First-principles data

According to r2SCAN+rVV10, MoO2Cl2 adsorbed on a full inhibitor layer of hexamethyldisilazane (bound by SiMe3(NHSiMe3) + H* → SiC3H9* + SiC3H11N; 2.8 per nm²), less one molecule per cell, on amorphous SiO2 with 4.1 OH per nm² (1.45 nm² cell) (remark: one patch of a glass that a learned potential made; the slab has a lower form) has a shortest adsorbate–surface Mo–O distance (Mo of the adsorbate, O of the surface) of 3.38 angstrom, a Δz of the precursor's Mo from the undisturbed layer's top heavy atom, positive above it of 0.0 angstrom and an adsorbate net charge from Bader analysis of -0.01 e.